First-principles data

## rhombohedral Pb$_2$OTe (space group No. 166)
DFT (r2SCAN) results
remark: doubtful: the gap is so narrow that the bands may be crossed or inverted
calculated smallest direct gap: 0.496 eV

## BaScO2I (space group Cmcm)
hybrid DFT (HSE06) results
calculated smallest direct gap: 4.162 eV